Calculated properties

atomic N adsorbed on bare rutile SnO$_{2}$(110), coverage of 0.78 nm⁻²; r2SCAN+rVV10 (remark: the gap nearly closes, so it's sensitive to the cell and method; at best metastable, as a reacted form is lower in r2SCAN+rVV10); d$_{min}$(N_ads-O_surf): 1.31 Å